DFT results

1. Hf₄N in Cmce, orthorhombic: PBEsol calculated band gap E_g 0.00 eV
2. Ga2S3 in I41md, +2% uniaxial strain along [001], other dimensions held: HSE06 calculated band gap E_g 3.61 eV [expt.: unstrained Ga2S3 (Cc): band gap = 2.8 eV]
3. foordite (SnNb₂O₆): r2SCAN0 calculated minimum direct band gap 3.539 eV, median optical transition energy 7.689 eV
4. PbZn₅Se₄Te₂ in P3m1, trigonal: HSE06 calculated minimum direct band gap 1.123 eV
5. NdNiAl₂ in Cmcm, orthorhombic, +2% [001] uniaxial strain, lateral dimensions fixed: PBEsol mean NN distance 2.535 Å, smallest first-neighbour distance of aluminum 2.454 Å, longest Al bond length in the first coordination shell 2.770 Å
6. Pb4SnS4Te in I4mm, +0.5% uniaxial strain along [100]: PET-OMAD-S (machine-learned potential) E_strain 0.087 meV atom⁻¹, tension-positive uniaxial stress 0.201 GPa
7. C₁₂H₁₄N₄O₆Zn in P-1, triclinic: r2SCAN+D3(BJ) formation energy from the elements -0.46 eV/atom
8. Ta₁₁W in Cmmm, orthorhombic: PBEsol D(E) averaged from about 0.4 eV below to about 0.4 eV above E_F 1.207 states/eV per atom
9. Ca₂ZnNSb in P2₁/m, monoclinic, (100) plane strained biaxially by +1%: HSE06 calculated band gap E_g 0.94 eV
10. In5GaAl2N4Sb4 in Pm: TASK D(E) averaged from about 0.4 eV below to about 0.4 eV above E_F 0.174 states/eV per atom
11. Mn3NiSi4 in R3: SevenNet-0 (machine-learned potential) elastic constant C44 64.97 GPa, VRH Poisson's ratio 0.325, polycrystalline P-wave velocity 6.591 km/s, polycrystalline shear wave velocity 3.360 km/s, Debye temperature derived from elastic moduli 497.5 K
12. ZrCuSiP in P4/nmm, tetragonal: HSE06 calculated band gap E_g 0.00 eV